Simulation summary

Q: What does r²SCAN give for In substituting for Mg (next to 8 Pt and 4 Zn) in Mg3Pt4Zn in C2/m (1 in 12) (remark: doubtful)?
A: The density of states within about 0.4 eV of the Fermi level is 0.238 states/eV per atom.

Task: estimate the DFT-LDA result for the (100) facet of YCo$_2$Ge$_2$ in P4/nmm, #129 (6.0 Å slab).
Answer: density of states within about 0.2 eV of the Fermi level 0.742 states/eV per atom

Q: What does MACE-MPA-0 (machine-learned potential) give for substitutional Cr on the vanadium site in VMo$_2$S$_4$ in P$\bar{1}$, #2 (1/4 substitution)?
A: The substitution energy is 0.58 eV.

Task: estimate the GGA-PBEsol result for substitutional Li on the B site in wurtzite boron monophosphide (1/24 substitution).
Answer: calculated widest gap near the Fermi level 0.615 eV and calculated gap between filled and empty levels 0.000 eV
As measured, undoped BP (adamantine, F-43m) has a band gap of 2.0 eV (300 K).

Q: What does HSE give for VWGe$_4$ in P4/mmm, #123?
A: The calculated band gap is 0.00 eV.

Q: What does AM05 give for CuFe2S3 in Pnma?
A: The density of states within about 0.4 eV of the Fermi level is 0.697 states/eV per atom.

Q: What does r²SCAN give for a (100)-oriented film of CaPd$_2$Sn (slab thickness of about 8 Å, indexed in the ordered cell, Sn atoms nearest the surface replaced with Ge)?
A: The density of states within about 0.2 eV of the Fermi level is 0.511 states/eV per atom.

Q: What does optB86b-vdW give for substitutional Zn on the Ge site in L12 Ni$_3$Ge in Pm$\bar{3}$m, #221 (1/8 substitution)?
A: The density of states within about 0.4 eV of the Fermi level is 0.856 states/eV per atom.

Task: estimate the r2SCAN+rVV10 result for substitutional In on the Tl site in LiTlZnSe$_2$ in P3m1, #156 (11.1% In-doped).
Answer: lattice constant a 4.134 Å, lattice constant c 7.924 Å, mean distance from the doped site to its 9 nearest neighbours 3.397 Å and change in volume per atom 0.020 %

Task: estimate the GGA-PBEsol result for substitutional Pt on the Ru site in ScRuAl$_5$ in P4/mmm, #123 (1/4 substitution) (remark: doubtful).
Answer: substitution energy -1.03 eV

Q: What does GGA-PBEsol give for VNi$_4$Al in C2/m, #12 (remark: doubtful: it relaxed to a cell whose proportions differ from the given one's by over 8%)?
A: The calculated band gap is 0.00 eV.

Q: What does r²SCAN give for substitutional Sb on the Cd site (next to 1 Se and 3 Te) in ordered Cd$_{0.75}$Zn$_{0.25}$Se$_{0.25}$Te$_{0.75}$ in Pmm2, #25 (1/12 substitution)?
A: The net spin moment of the cell is 1 μB and the largest spin moment on one atom is 0.331 μB.